Calculated properties

With DFT-r2SCAN, we obtain for an O atom (bonded to 2 In and 2 Zn; 3.53 Å from the defect) at an O vacancy holding two H (charge +2; as one H on metal and a hydroxyl; the missing O was bonded to 3 In and 1 Zn; nearest metals In at 2.1 Å, In at 2.1 Å, Zn at 2.5 Å, In at 2.6 Å and Zn at 3.2 Å) in a-In–Ga–Zn–O with cation ratio In:Ga:Zn = 2:1:3 (remark: not checked against measurements; a learned potential made the glass; without the cell's charged background, about 0.2 eV higher per unit of positive charge; with the core hole its sign may differ) an initial-state O 1s binding energy relative to the average for oxygen in the defect-free film of -0.23 eV and an O 1s binding energy shift without final-state effects, relative to the same atom in the absence of the defect of 0.05 eV. With DFT-PBEsol, we obtain for polar orthorhombic (Pca21) Hf0.5Zr0.5O2 with Er on 6.25% of the cation sites and compensating vacancies on 1.56% of the O sites ((001) film at 0% biaxial strain, one quasi-random Hf15Zr15Er2O63 cell, uniform polarization reversal through the tetragonal structure) (remark: not checked against measurements) a ferroelectric switching barrier of 45.6 meV per formula unit, an E_reversed − E_initial (dopants fixed in place) of 13.5 meV per formula unit and a switched charge density along c divided by two (Ps) of 49.5 μC/cm2. With rev-vdW-DF2, we obtain for the reaction NiCl2* + SiCl3* → NiCl* + SiCl4* on Ni/Si-terminated NiSi(010) (axes b < a < c) a stretched Ni-Cl bond length in the TS geometry (bond breaking) of 3.87 angstrom, a d(Cl–Si) at the transition state for the incipient bond of 2.76 angstrom, an imaginary frequency of the transition state (magnitude, rigid slab) of 47 cm-1, a net Bader charge on the adsorbate in the activated complex of -1.54 e and a ZPE correction to the forward barrier of -0.01 eV. Calculations on one extra Ni atom in phosphosilicate glass whose P:Si atomic ratio is 1:8 (0 charge state, average over supercells) with DD-PBE0 on r2SCAN geometries (remark: not checked against measurements; the glass is a bond-switching model; an electronic state is unsure) yield a migration barrier over 10 Å from the lowest-energy site of 2.24 eV. Calculations on the recoil ejection of HfCl3 from the surface of initially bare amorphous HfO2, then modified (added HCl: 5.0 per nm²) (kick along the outward normal to the group HfCl3 as a whole with ligands that it shared with its neighbours, which has 3 Hf-O and 2 Cl-Hf bonds to the surface and whose Hf lies 2.27 Å below the highest atom, 1.19 nm² cell at 0 K, one trajectory after a recoil of 11.77 eV, the departing fragment being the kicked atoms with any ligands that hung on them, less any that have broken away) with r2SCAN molecular dynamics (remark: may be off, as the trajectory didn't conserve energy well; a learned potential made the glass) yield a force opposing the fragment's departure at 231.97 fs of -1.58 eV/Å, a force opposing the fragment's departure at 280.81 fs of 0.88 eV/Å and a force opposing the fragment's departure at 336.7 fs of 0.22 eV/Å. With DFT-PBEsol, we obtain for the band of the Zr-O stretch of OH bonded to Zr (mixed with the motion of the slab's own bonds; one mode per cell) at the reacting site after the step Zr-O-H* + HfCl4 → Zr-O-HfCl3* + HCl (earlier: ZrCl4 binds at O-H and loses Cl as HCl, then H2O replaces the grafted group's Cl with OH, releasing HCl (three times)) on (101)-oriented alpha-cristobalite SiO₂ with 4.9 Q3 Si-OH surface sites per nm² (cell covering 1.6 square nanometres) (remark: such values missed their lab check in r2SCAN+rVV10; the product may have lower forms; less sure, as it couples to atoms that were held) a vibrational frequency in the harmonic approximation of 638 cm-1. Calculations on Cr substituting for Os at the I2 intrinsic stacking fault on (0001) in Os (osmium) (space group #194) with DFT-r2SCAN (remark: not checked against measurements; the guest's magnetic state differs between sites) yield a segregation energy at the site closest to the fault plane (negative = bound) of -0.105 eV. With transition-state theory on r2SCAN+rVV10, we obtain for the reaction AsH2C(CH3)3(g) + CH3* → AsHC(CH3)3* + CH4(g) (exchange with a surface group; the molecule's H atom bonds to the surface group's C atom, and the rest of the molecule stays on the surface) at a surface In atom at the trench's edge on otherwise clean InAs(001) with the β2(2×4) reconstruction (H bonded to a neighbouring As, A = 2.96 nm² per cell) (remark: not checked against measurements) a log10(k/s⁻¹) from the adsorbed state at 400 °C of 2.9, a log10(k/s⁻¹) from the adsorbed state at 550 °C of 4.6 and a log10(k/s⁻¹) from the adsorbed state at 700 °C of 5.8. With DD-PBE0 on HSE06 geometries, we obtain for the Nb–O complex (Nb(Zr)–Oᵢ) in monoclinic zirconium oxide (space group #14) (charge 0, spin 1/2, about C1 symmetry, nucleus: O with 3 Zr at 2.06 to 2.12 Å, 4.41 Å from the atom with the most spin) (remark: this charge is never the stable one) an isotropic ¹⁷O HFCC of -5.38 MHz, a ¹⁷O dipolar hyperfine coupling T (A∥ = a_iso + 2T) of -3.20 MHz, a ¹⁷O CQ of -0.80 MHz and a spin density integrated over the atom's Voronoi cell of 0.018 electrons. Calculations on the Langmuir–Hinshelwood step HI* + O* → OH* + I* on the (110) surface of Mo precovered with 10.7 O per nm² (1.12 nm² of surface per periodic cell) with RPBE//rev-vdW-DF2 (remark: the layer has a lower arrangement that the search missed) yield an activation energy relative to the separately adsorbed reactants of 0.99 eV, a reverse activation energy relative to the separately adsorbed products of 1.96 eV and a difference in gas-referenced transition-state energy between the covered and clean surfaces (covered − clean) of 1.39 eV. Calculations on C on Si's site with added H near the interface of SiO2 on Si0.75Ge0.25(001) strained to Si (z = 3.5 Å into Si₀.₇₅Ge₀.₂₅, with z = 0 at interface 1) with DFT-HSE06 (remark: one site in one model; shallow levels aren't counted) yield a thermodynamically stable charge state for EF at the Si₀.₇₅Ge₀.₂₅ valence band maximum of 0.00 e and a favored charge state under n-type-limit conditions, EF = EC of Si₀.₇₅Ge₀.₂₅ of -1 e. Calculations on an unsupported nanowire of diameter 1.6 nm with its axis along [100], made of TiN (titanium mononitride) (space group #225) (Ti₄₅N₄₅ per period, 90 atoms in total) with RPBE on rescaled r2SCAN geometries yield a density of states at the Fermi level of 0.517 states/(eV atom). With r2SCAN+rVV10, we obtain for the reaction Si-C + H2S → Si-SH + H-C of one molecule with one Si-C bond in amorphous Si-O-C network in which 9% of the atoms are C and none are H (model stoichiometry Si₄₂C₁₀O₆₄) (at one 1.94 Å Si–C bond selected for a low transition-state energy, attacked Si coordinated by 3 O and 1 C, leaving C by 4 Si at 106°, 110° and 114° to that bond) (remark: the glass is a bond-switching model) a ΔE_ZPE (free gas + empty glass → pre-reactive complex) of 0.04 eV, a ZPE correction to the barrier measured from the separated reactants (free gas and empty glass) of 0.07 eV and a ZPE correction to ΔE_rxn (relative to the separated gas molecule and glass) of 0.18 eV. With LC-ωPBE-D3(BJ)/SMD//B3LYP-D4, we obtain for SiH(OSiH₃)(SiH₃)-SiH₃ as a cluster model of native oxide on Si, Si-Si bond oxidized by H₂O₂(aq) with HF(aq) (multi-step oxidation pathway, 3 extra explicit waters, 1 mol L⁻¹ pre-associated etchant) (remark: this method missed its lab check) an activation free energy at 25 °C (largest rise from the reactants or any earlier minimum) of 126.0 kJ/mol and a base-10 logarithm of the per-bond Eyring rate in s⁻¹ at 25 °C and a pre-associated etchant concentration of 1 mol L⁻¹ of -9.3. With RPBE//r2SCAN+rVV10, we obtain for the etch step *GaCl + HF(g) → *GaCl-F + H (on 1 N) (HF splitting its H-F bond) on GaN(0001) with three Cl for every four top Ga atoms (initial Ga site coordination: 3 N at 1.94/1.95/1.97 Å + 1 Cl at 2.17 Å, A_cell = 1.05 nm²) (remark: not checked against measurements; a barrierless path may exist; a higher saddle may lie on the way; the polar slab has an unscreened field; the saddle covers only a later part of the step; the saddle covers only part of the step) an Eb,rev of 0.63 eV. With r2SCAN+rVV10, we obtain for a shorted capacitor of polar (Pca21) Hf0.5Zr0.5O2 (001) between Ti-ended TiN(111) electrodes (8 cation planes thick, ordered alloy, rock-salt TiN strained to fit the film, abrupt single-domain model, polarization counted from cubic fluorite, polarized from bottom to top, with one O vacancy in the outermost layer at the bottom interface, one per 79 Å², neutral cell) (remark: not checked against measurements; the film became distorted at an interface) a Bader electron transfer from the defect to the bottom electrode atoms of 0.88. With r2SCAN+rVV10, we obtain for a surface As atom (bonded to Ga and As, and to Cl of the adsorbate; 0.1 Å above the adsorbate-free surface's top heavy atom) beside reacted ClF3 (split into Cl (on As and In), F (on Ga), F (on In) and F (on Ga and In)) on bare (110) face of In₀.₅Ga₀.₅As (adsorption density 0.69 nm⁻²) (remark: the alloy is an ordered stand-in; other products may be lower) an As–Ga bond length of 2.45 angstrom, a bond length d(As-As) of 2.46 angstrom and an As–Cl bond length to the adsorbate of 2.35 angstrom. With optB88-vdW on rev-vdW-DF2 geometries, we obtain for an ordered monolayer of the thiol C11H24S (R-SH → RS* + ½ H2, R = undecyl) on clean (110) facet of NiAl (packing density 4.33 molecules/nm², 1 per supercell) (remark: not checked against measurements; noisy by about 0.05 eV) a bare-surface work function Φ0 of 4.92 eV. With DFT-r2SCAN, we obtain for Ni in solid solution in ZrC (zirconium monocarbide) (space group #225) (Δμi ≤ 0 and vacancy E_f ≥ 0 as the only bounds on the rich limits, no limits from other compounds) (remark: this method missed its lab check; this route is in doubt) an equilibrium activation energy for diffusion by the Zr vacancy mechanism, relative to its most stable site (Zr-rich limit) of 12.38 eV and an equilibrium activation energy Q for diffusion via Zr vacancies in the C-rich limit, measured from its lowest-energy site of 8.95 eV. With ωB97M-V/SMD//B3LYP-D4, we obtain for aqueous Ti–N bond cleavage by H2O in TiF₃-NHTi(OH)₃ (oxidized Ti nitride surface cluster) (3 extra explicit H2O, pure water, hydrolysis reaction) (remark: this method missed its lab check; the change with temperature is unreliable; the metal has fewer neighbors than in many solids, so may react far more easily than its film; the metal may hold too few waters; ωB97M-V's barriers on metals are below measured ones; forms with a further bridge, which can be much lower, were left out) an activation free energy at 80 °C (largest rise from the reactants or any earlier minimum) of 29.9 kJ/mol, a per-bond log10 TST rate (rate in s⁻¹) in water alone at T = 80 °C of 8.4, an activation free energy at 160 °C (largest rise from the reactants or any earlier minimum) of 29.2 kJ/mol and a per-bond log10 TST rate (rate in s⁻¹) in water alone at T = 160 °C of 9.4. With DLPNO-CCSD(T)/CBS//B3LYP-D4 plus ωB97M-V/SMD solvation, we obtain for the aqueous oxidation of the Si-Si bond of SiH3-SiH3 (a cluster model of silicon) by H2O2 (1 further explicit water, etchant at 1 mol/L, one-step oxidation) (remark: this method missed its lab check; the change with temperature is unreliable) a log10 of the reaction rate per bond in 1/s from the Eyring equation at 80 °C with 1 M etchant of -9.9. Calculations on the reaction Al* + F* + H(Me2amd)(g) → Al(Me2amd)* + HF(g) (Me2amd = N,N'-dimethylacetamidinate) at a top Al atom (originally bonded to 6 F) on six-coordinate site of α-AlF₃(01-12) (simulation cell with a 1.92 nm² cross-section parallel to the surface) with r2SCAN+rVV10 (remark: not checked against measurements) yield a reaction energy of the ligand's uptake of -0.95 eV. Calculations on a Ga atom (bonded to 4 O; 3.06 Å from the defect) at interstitial H (charge +1; as a hydroxyl; nearest metals In at 2.6 Å, Zn at 2.7 Å, In at 2.8 Å, In at 2.8 Å and Ga at 2.9 Å) in a-In–Ga–Zn–O with cation ratio In:Ga:Zn = 5:1:6 with DFT-r2SCAN (remark: such values missed their lab check; a learned potential made the glass) yield a ⁷¹Ga NMR quadrupolar coupling parameter C_Q of -16.6 MHz and an asymmetry ηQ of the quadrupole coupling tensor of 0.73. With DFT-r2SCAN, we obtain for a P-on-Al substitution (P(Al)) in cubic aluminium antimonide (q = +1, spin S = 1/2) a d(P–Sb) to the closest Sb atom of 2.67 angstrom, a k_stretch(P–Sb) for the nearest Sb of 3.3 eV/Å², a 2nd to 4th shortest P–Sb interatomic distance of 2.69 angstrom and a k_stretch(P–Sb) for the 2nd–4th closest Sb atoms to P of 2.7 eV/Å².